Formula & Space group & Case & experiment & Functional & Remark & Result \\
\hline
BaTiO3 & Amm2 & - & BaTiO3 (tetragonal, P4mm): smallest direct gap 3.13 eV (single crystal, 298 K, from k^2 extrapolation, optical absorption edge) & HSE06 & - & calculated lowest direct bandgap 3.936 eV \\
Co1 Ru1 Si2 & P2$_{1}$ & +3.6% [010]/[100] shear strain & - & PBEsol & - & calculated band-gap energy 0.00 eV \\
ordered In$_{0.5}$Ga$_{0.5}$S$_{0.5}$Se$_{0.5}$ & - & freestanding sheet & - & r²SCAN & doubtful & ionization potential 6.11 eV \\
gamma-Nb$_{4}$N$_{3}$ & I4/mmm & - & Nb4N3 (tetragonal, I4/mmm): band gap 0 eV (a metal, no gap) & PBEsol & - & calculated band-gap energy 0.00 eV \\
tungsten disulphide (WS$_{2}$) & - & freestanding sheet, uniaxial Δa/a$_{0}$ = +1%, with a the shortest lattice vector & - & GFN1-xTB (tight binding) & - & strain energy 1.009 meV per atom; in-plane uniaxial stress (+ tensile, − compressive) 1.074 N/m \\
C2 Si1 W1 & P3m1 & P3m1 ordered phase, 25% dissimilar pairs & - & PBEsol & - & volume 11.5 Å^3/atom \\
B2 PtMn & Pm-3m & at 10 GPa & PtMn (tetragonal, P4/mmm) at ambient pressure: ordered moment 4.3 μB (for Mn, 290 K) & PBE & - & average DOS within approximately ±0.2 eV of the Fermi level 0.604 states/eV per atom; ⟨v$_{F}$⟩ 5.763 10⁵ m/s; DOS spin polarization near E$_{F}$ -42.14 %; maximum site-projected spin moment 3.840 Bohr magnetons \\
O3 V1 Y1 & P6$_{3}$/mmc & - & - & PBEsol & - & magnetization M 0.34 μB/atom \\
ordered Hf$_{0.5}$Ti$_{0.5}$Si$_{2}$ & F222 & under 7.5 GPa pressure & - & PBE & - & longest center-to-vertex distance in the Ti coordination polyhedron 2.845 Å; change in cell volume -4.792 % \\
ordered Sn$_{0.25}$Ge$_{0.5}$Si$_{0.25}$O$_{2}$ & C2 & +1.5% biaxial strain parallel to (100) & - & PBEsol & - & volume 15.6 Å^3/atom \\
CoAuCu & P3m1 & - & - & PBE & - & average DOS within approximately ±0.2 eV of the Fermi level 0.921 states/eV per atom; maximum site-projected spin moment 1.863 Bohr magnetons \\
ordered CdS$_{0.25}$Se$_{0.25}$Te$_{0.5}$ & P4/mmm & - & - & SevenNet-l3i5 (machine-learned potential) & - & elastic tensor component C$_{44}$ 22.41 GPa; Poisson's ratio (Voigt–Reuss–Hill average) 0.322; aggregate compressional wave velocity V$_{P}$ 3.682 km/s; polycrystalline shear wave velocity 1.887 km/s; elastic Debye temperature θ$_{D}$ 213.3 K \\
sodium bromide (NaBr) & Fm$\bar{3}$m & using the AgBr cell parameters & - & r²SCAN & - & harmonic average of the effective mass of holes over crystal directions 0.957 m0 \\
S1 Se1 Sn1 & - & freestanding sheet & - & PBE & doubtful & ionization potential 5.64 eV \\
AlN & Fm-3m & +1.6% biaxial strain in the (111) plane, other dimensions held & - & r²SCAN & - & strain energy 9.634 meV per atom; avg. in-plane stress (+ = tension) 11.65 GPa \\
rock-salt zirconium mononitride & Fm$\bar{3}$m & +2.4% biaxial strain parallel to (001) & - & r²SCAN & - & average DOS within approximately ±0.2 eV of the Fermi level 0.337 states/eV per atom; ⟨v$_{F}$⟩ 9.986 10⁵ m/s; strain energy 24.55 meV per atom; avg. in-plane stress (+ = tension) 12.88 GPa \\
VFe2Al & Fm-3m & - & - & SevenNet-l3i5 (machine-learned potential) & without LO-TO splitting & top zone-centre optical mode 357 cm-1 \\
Hg2 S1 Se1 Te4 Zn4 & C2 & - & - & PET-OMat-S (machine-learned potential) & - & volume 29.2 Å^3/atom \\
rock-salt niobium(IV) carbide & - & - & zone-centre TO phonon 17 THz (zone-centre optical mode, TO and LO not distinguished) & PBEsol & without LO-TO splitting & top zone-centre optical mode 542 cm-1 \\
ordered Ba$_{0.5}$Sr$_{0.5}$ZrO$_{3}$ & P4/mmm & +1.5% biaxial strain parallel to (001) & - & PBE & - & cell length a 4.268 Å; c 8.349 Å; calculated density 5.495 g cm⁻³; average nearest-neighbor distance 2.280 Å; shortest Sr–neighbor distance in the first coordination shell 2.947 Å; longest center-to-vertex distance in the Sr coordination polyhedron 3.018 Å \\
thulium monoantimonide (TmSb) & P6$_{3}$/mmc & - & - & PBE & - & ⟨v$_{F}$⟩ 0.680 10⁵ m/s; DOS spin polarization near E$_{F}$ -85.90 %; maximum site-projected spin moment 1.456 Bohr magnetons; total energy with respect to the NaCl-type structure 39.34 meV per atom \\
In1 La1 O6 Sc2 & R3 & - & - & PBEsol & - & ΔH$_{f}$ -2.99 eV atom⁻¹ \\
ordered MoSe$_{0.25}$Te$_{1.75}$ & P3m1 & - & - & rev-vdW-DF2 & - & ΔH$_{f}$ -0.30 eV atom⁻¹ \\
TaGa2 & P6/mmm & - & - & PBE & - & calculated band-gap energy 0.00 eV \\
Al1 As3 Ga2 & P$\bar{4}$m2 & P$\bar{4}$m2 ordered phase, 22% dissimilar pairs & - & GFN1-xTB (tight binding) & - & volume 23.2 Å^3/atom \\
ordered TiGe$_{0.25}$Si$_{1.75}$ & C2 & uniaxial [001] strain of +2.4%, laterally clamped & - & PBEsol & - & average DOS within approximately ±0.4 eV of the Fermi level 0.392 states/eV per atom \\
Br1 Ce1 Cl2 & Pm & - & - & revPBE & - & maximum site-projected spin moment 0.945 Bohr magnetons \\
Ir1 Pt2 & Immm & +2% biaxial strain parallel to (001) & - & PBE & - & longest center-to-vertex distance in the Ir coordination polyhedron 2.855 Å; out-of-plane strain ε$_{⊥}$ for the (001) orientation -1.627 % \\
Ru1 S3 Sr1 & Imma & - & - & r²SCAN & doubtful: it includes the strain energy of another functional's geometry & ΔH$_{f}$ -0.98 eV atom⁻¹ \\
ordered PbZr$_{0.5}$Hf$_{0.5}$O$_{3}$ & R3m & ε_[0001] = +0.8%, uniaxial & - & r²SCAN & - & harmonic average of the effective mass of holes over crystal directions 0.877 m0; strain energy 0.379 meV per atom; applied uniaxial stress (σ > 0 for tension) 1.313 GPa \\
GeSi2N4 & P21/m & +1.6% uniaxial strain along [010], other dimensions held & - & PBEsol & - & average nearest-neighbor distance 1.755 Å; shortest N–neighbor distance in the first coordination shell 1.735 Å; longest center-to-vertex distance in the N coordination polyhedron 1.856 Å \\
Mo3 Nb1 Ni1 Ta1 & Cmm2 & - & - & revPBE & - & calculated band-gap energy 0.00 eV \\